First-principles data

r²SCAN run on Sr3Ni4Cu2P6 in Immm finished: elastic shear modulus = 48.3 GPa, tensile modulus = 122 GPa, Poisson ratio = 0.26, theoretical density = 5.41 g/cc, bulk modulus (K) = 82.2 GPa, universal elastic anisotropy index = 0.83
r2SCAN+U+rVV10 run on AgCl9K3Mn2 in P-3m1 finished: μ_Ag = -0.19 Bohr magnetons, μ_Mn = 4.27 Bohr magnetons